Calculated properties

Formula; Symmetry; System; Functional; Remark; Result
ionization equilibrium Fe(OH)3(H2O)3 ⇄ H⁺ + Fe(OH)4⁻ + 2 H2O in aqueous medium; -; -; PBE0-D3(BJ)/SMD//B3LYP-D4 with 12 explicit outer waters; "the same calculation in ωB97M-V/SMD missed its lab check; the method's mean absolute error on like measurements is 2.2 log units"; pK_a at 25 °C 4.2
(0001) surface of wurtzite CoO bearing 5.7 bridging OH groups per square nanometre, representing cobalt native oxide; -; reaction O-H* + HfCp(OMe)3 → O-Hf(OMe)3* + CpH (HfCp(OMe)3 = (cyclopentadienyl)trimethoxohafnium), in-plane cell area 1.40 nm²; optB88-vdW//r2SCAN+rVV10; "r2SCAN+rVV10 missed its lab check on barriers; other bonds change too; this method nearly closes the oxide's gap"; ΔE‡ relative to the separated reactants -1.47 eV
gas-phase reaction Te(OtBu)2 + NH3 → Te(NH2)(OtBu) + tBuOH; -; -; ωB97M(2)//PBE0-D3(BJ); "not checked against measurements; the barrier from the reactants' complex may be much higher"; one-step barrier height in enthalpy at 298 K with respect to the free reactants 94.1 kJ mol⁻¹
decomposition of chemisorbed or physisorbed CH3NCH2 to surface-bound CH3NCH and H on Al/Rh-terminated RhAl(110); -; -; RPBE//rev-vdW-DF2; -; "activation energy from the adsorbed reactant 0.27 eV; saddle-point energy with respect to the gaseous reactant -0.07 eV"
gaseous [(NbCl5)2]⁻; -; doublet, anion of: niobium pentachloride dimer; ωB97X-D3(BJ); -; E_ZPE 0.383 eV
methylated amorphous SiO2 with 2.8 Si-CH3/nm² and 1.4 OH/nm² (model of SiOCH); -; reaction O-H* + Ru(EtCp)(dmpd) → O-Ru(dmpd)* + EtCpH (Ru(EtCp)(dmpd) = (2,4-dimethylpentadienyl)(ethylcyclopentadienyl)ruthenium), in-plane cell area 1.45 nm²; HSE06-D3(BJ)//r2SCAN+rVV10; "not checked against measurements; one patch of a glass that a learned potential made; the slab may have a lower form"; "ΔE_rxn (separated reactants → adsorbed products) 0.41 eV; overall energy change of reaction from isolated reactants to isolated products 1.85 eV; desorption energy E_des of the gas-phase product 1.44 eV"
MgO; Fm-3m; Mn on Mg's site, in its lowest form at each charge; DD-r2SCAN; not checked against measurements; "transition level ε(2+/+) measured from the VBM 2.28 eV; pressure derivative of the (+2/+1) level position above the valence-band maximum 3 meV/GPa; pressure coefficient of the (+2/+1) transition level relative to the conduction band, as depth below the CBM 62 meV/GPa"
gaseous SiH(NEt2); -; name: (diethylamido)hydridosilicon; B2GP-PLYP-D3(BJ)//ωB97X-D3(BJ); not checked against measurements; "vertical ionization energy 8.17 eV; IE_ad 7.70 eV"
excess Mg atom in non-crystalline MgAl2O4; -; ensemble mean over amorphous models, lowest-energy site in each; HSE06 on r2SCAN geometries; "not checked against measurements; a learned potential made the glass; charge or spin leaves the guest in some cells; a charge between them is left out, as it didn't stay on the guest"; transition level ε(2+/0) measured from the VBM 4.37 eV
surface reaction MoO2(NH2)Br(ads) + H(ads) → MoO2(NH2)(ads) + HBr(ads) on Mo/N-terminated β-Mo2N(001); -; -; optB88-vdW//rev-vdW-DF2; "the same calculation in rev-vdW-DF2 missed its lab check; the program warned about an electronic state; probably too high; no saddle, and the path may rise further; the top lies below the separated reactants or products"; ΔE_max of the proposed path vs. separately adsorbed reactants 2.19 eV
amorphous multicomponent oxide with In, Ga and Zn cations in a mole ratio of 4:2:3; -; nearest metal to an H on metal at interstitial H (charge -1); HSE06 ΔSCF on r2SCAN geometries; "not checked against measurements; a learned potential made the glass; without the cell's charged background, about 0.2 eV higher per unit of positive charge; some sites include a lasting rearrangement of the glass; most sites probably have a lower form"; "avg. ΔBE(In 3d) (14 In sites, vs. mean In BE of the defect-free film) -0.08 eV; lowest In 3d binding energy shift among 14 In sites with respect to the In average in the defect-free film -0.46 eV; In 3d chemical shift with respect to the average In 3d binding energy in the defect-free film, highest of 14 sites where that atom is indium 0.26 eV; In 3d core-level binding energy shift relative to the In average in the defect-free film, averaged over the 6 sites bonded to 4 O and 1 H -0.08 eV; In 3d core-level binding energy shift relative to the In average in the defect-free film, averaged over the 8 sites bonded to 5 O and 1 H -0.09 eV; avg. ΔBE(Zn 2p) (7 Zn sites, vs. mean Zn BE of the defect-free film) -0.06 eV"
non-crystalline InGaZnO4 with 6.9 surface OH groups per square nanometer; -; "reaction O-H* + Hf(NMe2)4 → O-Hf(NMe2)3* + HNMe2 (Hf(NMe2)4 = tetrakis(dimethylamido)hafnium) at a full inhibitor layer of (dimethylamino)trimethylsilane (bound by SiMe3(NMe2) + H* → SiC3H9* + C2H7N; 3.4 per nm²), A = 1.16 nm², P = 10 Pa"; transition-state theory on optB88-vdW//r2SCAN+rVV10; "not checked against measurements; a surface atom is drawn up, over an unknown barrier; an unconfirmed saddle; one patch of a glass that a learned potential made; the slab has a lower form; with estimated vibrations"; "Arrhenius activation energy for reaction from the adsorbed state (250 °C) 2.55 eV; log10 of the rate constant from the adsorbed state in s⁻¹ at 250 °C -15.0; log10 of the rate constant of the reverse reaction in s⁻¹ at 250 °C 4.0; base-10 logarithm of the reactive sticking coefficient, 250 °C -26.9"